First-principles data

the SiCl$_{4}$/TiN(100) adsorption system with a bare substrate (coverage 0.86 per nm², reacted: split into SiCl3 (on Ti) and Cl (on Ti), 1 Si-Cl bond opened) was studied in r2SCAN+rVV10 (remark: this method missed its lab check; other products may be lower), where its reactive adsorption energy from the gas (negative if exothermic) equals -2.68 eV.
The reaction SiH4(g) → SiH3* + H* (dissociative adsorption) at the two atoms of one dimer (bare Si and bare Si) on clean Si(001)-2×1, with one C atom in the nearest like top site that isn't bonded to the site (2.36 nm² cell) was studied in rev-vdW-DF2//r2SCAN+rVV10 (remark: not checked against measurements), where its adsorption energy before reaction (negative if bound) equals -0.34 eV and its reaction energy (from the separated reactants to the product) equals -2.07 eV.
oxygen vacancy in amorphous gallium–zinc oxide (Ga:Zn atomic ratio 5:1) was studied in HSE06 (relaxed in HSE06) (remark: a learned potential made the glass; not checked against measurements), where its standard deviation over samples of the long-range migration barrier from the deepest site (charge +2) equals 0.24 eV.
the Σ25 (534)[11-2] symmetric tilt grain boundary in fcc Cu was studied in r2SCAN meta-GGA (remark: this method missed its lab check), where its grain boundary energy equals 0.879 J/m² and its excess volume per area equals 0.25 Å.